DFT results

[r²SCAN] NbSiAs (P4/nmm), spin-orbit: if heavy: phonon-limited resistivity at 300 K along the best direction in r2SCAN, with any correction for spin-orbit coupling = 37.27 μΩ cm, ratio of the highest to the lowest resistivity by direction in r2SCAN, with any correction for spin-orbit coupling = 1.38, phonon-limited resistivity at 77 K by Ziman's formula in r2SCAN, with any correction for spin-orbit coupling = 5.26 μΩ cm, rise of the phonon-limited resistivity with temperature at 300 K in r2SCAN, with any correction for spin-orbit coupling = 0.381 % per K, Drude lifetime of the electrons at 300 K in r2SCAN, with any correction for spin-orbit coupling = 26.1 fs, plasma energy in r2SCAN, with any correction for spin-orbit coupling = 2.14 eV
[r²SCAN] Ca2BN2 (R-3m), spin-orbit: if heavy: phonon-limited resistivity at 300 K along the best direction in r2SCAN, with any correction for spin-orbit coupling = 20.02 μΩ cm, ratio of the highest to the lowest resistivity by direction in r2SCAN, with any correction for spin-orbit coupling = 34.54, phonon-limited resistivity at 77 K by Ziman's formula in r2SCAN, with any correction for spin-orbit coupling = 4.55 μΩ cm, rise of the phonon-limited resistivity with temperature at 300 K in r2SCAN, with any correction for spin-orbit coupling = 0.368 % per K, Drude lifetime of the electrons at 300 K in r2SCAN, with any correction for spin-orbit coupling = 27.8 fs, plasma energy in r2SCAN, with any correction for spin-orbit coupling = 2.44 eV
[r²SCAN] Zr3NbBe2B6 (P6/mmm), spin-orbit: if heavy: phonon-limited resistivity at 300 K along the best direction in r2SCAN, with any correction for spin-orbit coupling = 10.17 μΩ cm, ratio of the highest to the lowest resistivity by direction in r2SCAN, with any correction for spin-orbit coupling = 1.12, phonon-limited resistivity at 77 K by Ziman's formula in r2SCAN, with any correction for spin-orbit coupling = 0.66 μΩ cm, rise of the phonon-limited resistivity with temperature at 300 K = 0.485 % per K, Drude lifetime of the electrons at 300 K in r2SCAN, with any correction for spin-orbit coupling = 23.0 fs, plasma energy in r2SCAN, with any correction for spin-orbit coupling = 4.49 eV
[r²SCAN] Nb2GaC MAX phase (P63/mmc), spin-orbit: if heavy: phonon-limited resistivity at 300 K along the best direction in r2SCAN, with any correction for spin-orbit coupling = 18.81 μΩ cm, ratio of the highest to the lowest resistivity by direction in r2SCAN, with any correction for spin-orbit coupling = 2.75, phonon-limited resistivity at 77 K by Ziman's formula in r2SCAN, with any correction for spin-orbit coupling = 2.94 μΩ cm, rise of the phonon-limited resistivity with temperature at 300 K in r2SCAN, with any correction for spin-orbit coupling = 0.400 % per K, Drude lifetime of the electrons at 300 K in r2SCAN, with any correction for spin-orbit coupling = 9.8 fs, plasma energy in r2SCAN, with any correction for spin-orbit coupling = 4.58 eV